Calculated properties

crystal & case & functional & remark & strain energy relative to the stress-free cell [meV per formula unit] & mean in-plane stress (positive if tensile) [GPa] & strain imposed on the film's plane through the basal lattice constant (positive if tensile) [%] & strain imposed on the film's plane through lattice constant c (positive if tensile) [%] \\
\hline
TiO$_{2}$ in the rutile structure & (100) epi layer, fully strained to MoO$_{2}$, sp. gr. C2 & DFT-PBEsol & not checked against measurements & 150.4 & -9.3 & 5.49 & -5.65 \\